CuAu-I ordered In$_{0.5}$Ga$_{0.5}$As, C$_{As}$–C$_{As}$ complex, In and Ga in alternate (001) planes (the real alloy is mostly random), charge +2, C1 symmetry, atom: one of the defect's two C, with 1 C and 1 Ga as neighbours; r2SCAN; valence angle ∠(C–C–Ga) 130 degrees